Ba2EuBiO6 (P-1), Mössbauer signal from 151Eu nuclei
functional: DFT (r2SCAN)
isomer shift against EuF3 (Eu): 2.6 mm/s

EuHI (P4/nmm), Mössbauer signal from 151Eu nuclei
functional: r²SCAN+rVV10
isomer shift against EuF3 (Eu): -12.4 mm/s
quadrupole coupling (Eu): 9.90 mm/s
field gradient Vzz (Eu): 7.88 ×10²¹ V/m²
field gradient's asymmetry (Eu): 0.00

SrEuAg2Te2F2 (P4mm), Mössbauer signal from 151Eu nuclei
functional: DFT (r2SCAN)
isomer shift against EuF3 (Eu): -14.1 mm/s
quadrupole coupling (Eu): 10.33 mm/s
field gradient Vzz (Eu): 8.22 ×10²¹ V/m²
field gradient's asymmetry (Eu): 0.00

Eu6SeO12 (R-3), Mössbauer signal from 151Eu nuclei
functional: DFT (r2SCAN)
isomer shift against EuF3 (Eu): 1.0 mm/s

EuVF6 (R-3), Mössbauer signal from 151Eu nuclei
functional: DFT (r2SCAN)
isomer shift against EuF3 (Eu): -4.2 mm/s

EuCo2As2 (I4/mmm), Mössbauer signal from 151Eu nuclei
functional: DFT (r2SCAN)
isomer shift against EuF3 (Eu): -9.3 mm/s
quadrupole coupling (Eu): -5.36 mm/s
field gradient Vzz (Eu): -4.26 ×10²¹ V/m²
field gradient's asymmetry (Eu): 0.00

EuPd2Pt3 (P6/mmm), 151Eu Mössbauer spectrum
functional: DFT (r2SCAN)
isomer shift against EuF3 (Eu): -7.5 mm/s
quadrupole coupling (Eu): 6.65 mm/s
field gradient Vzz (Eu): 5.29 ×10²¹ V/m²
field gradient's asymmetry (Eu): 0.67

SrEuAl3O7 (Cmm2), Mössbauer signal from 151Eu nuclei
functional: DFT (r2SCAN)
isomer shift against EuF3 (Eu): 0.6 mm/s

EuIrSn2 (Cmcm), Mössbauer signal from 151Eu nuclei
functional: DFT (r2SCAN)
isomer shift against EuF3 (Eu): -8.8 mm/s
quadrupole coupling (Eu): -17.76 mm/s
field gradient Vzz (Eu): -14.1 ×10²¹ V/m²
field gradient's asymmetry (Eu): 0.77

EuPdGe3 (I4mm), 151Eu Mössbauer spectrum
functional: DFT (r2SCAN)
isomer shift against EuF3 (Eu): -10.9 mm/s
quadrupole coupling (Eu): 2.05 mm/s
field gradient Vzz (Eu): 1.63 ×10²¹ V/m²
field gradient's asymmetry (Eu): 0.00

Eu2Pt2In (C2/c), 151Eu Mössbauer spectrum
functional: DFT (r2SCAN)
isomer shift against EuF3 (Eu): -6.4 mm/s
quadrupole coupling (Eu): 12.81 mm/s
field gradient Vzz (Eu): 10.2 ×10²¹ V/m²
field gradient's asymmetry (Eu): 0.99

EuSnI4 (P2/m), Mössbauer signal from 151Eu nuclei
functional: r²SCAN+rVV10
isomer shift against EuF3 (Eu): -13.1 mm/s
quadrupole coupling (Eu): -1.53 mm/s
field gradient Vzz (Eu): -1.21 ×10²¹ V/m²
field gradient's asymmetry (Eu): 0.87

Eu6ReO12 (R-3), Mössbauer signal from 151Eu nuclei
functional: DFT (r2SCAN)
isomer shift against EuF3 (Eu): -0.9 mm/s

EuCu2Ga3 (P6/mmm), Mössbauer signal from 151Eu nuclei
functional: DFT (r2SCAN)
isomer shift against EuF3 (Eu): -8.5 mm/s
quadrupole coupling (Eu): 9.54 mm/s
field gradient Vzz (Eu): 7.59 ×10²¹ V/m²
field gradient's asymmetry (Eu): 0.00

Rb4EuBr6 (R-3c), Mössbauer signal from 151Eu nuclei
functional: r²SCAN+rVV10
isomer shift against EuF3 (Eu): -13.2 mm/s
quadrupole coupling (Eu): -0.33 mm/s
field gradient Vzz (Eu): -0.26 ×10²¹ V/m²
field gradient's asymmetry (Eu): 0.00

CsEuO2 (P63/mmc), Mössbauer signal from 151Eu nuclei
functional: DFT (r2SCAN)
isomer shift against EuF3 (Eu): 0.9 mm/s